Simulation summary

Within HSE, N on O's site near the interface of amorphous Al2O3 on amorphous In3GaZn2O8 (5.3 Å into the amorphous Al2O3 from interface 1, at a site bonded to 4 Al) (remark: one site in one model; this method missed its lab check; includes rebonding) is found to have a Franck–Condon (vertical) transition level from charge -1 to 0, above Ev of a-In3GaZn2O8 of 0.43 eV, a Franck-Condon relaxation energy in charge state 0 after the vertical transition from -1 of 1.57 eV and a ΔQ between the relaxed geometries of charge states 0 and -1 of 4.9 amu^½ Å.
Within HSE, extra In atom at an interstitial site near the amorphous HfO2/amorphous In3GaZn2O8 interface (0.7 Å into the amorphous In3GaZn2O8 from interface 1, bonded to 5 O at charge +3, bonded to 1 Hf + 3 O + 1 Zn at charge +1) (remark: one site in one model; one charge is only metastable; the glass itself may hold the carrier; this method missed its lab check; includes rebonding) is found to have a Franck–Condon (vertical) transition level from charge +2 to +3, above Ev of a-In3GaZn2O8 of 0.59 eV, a Franck-Condon relaxation energy in charge state +3 after the vertical transition from +2 of 2.22 eV and a ΔQ between the relaxed geometries of charge states +3 and +2 of 15.5 amu^½ Å.